sphalerite (zinc sulfide), Ti(Zn) center | DFT (r2SCAN) | minimum Ti–S interatomic distance in charge state +1 2.38 Å | distance of the Ti atom from the lattice site, charge +1 0.06 Å | minimum Ti–S interatomic distance in charge state 0 2.44 Å | distance of the Ti atom from the lattice site, charge 0 0.02 Å